formula; symmetry; case; functional; result
PtAs; P6_3/mmc, hexagonal; substitutional germanium on the arsenic site (Ge_As), dopant: Ge, 6.25%; PBEsol; DOS near EF (about ±0.4 eV) 0.494 states/eV per atom
AlGaN2(110) slab; P4/mmm, tetragonal; d_slab = 4.1 Å; PBEsol; surface energy γ 1.24 J/m2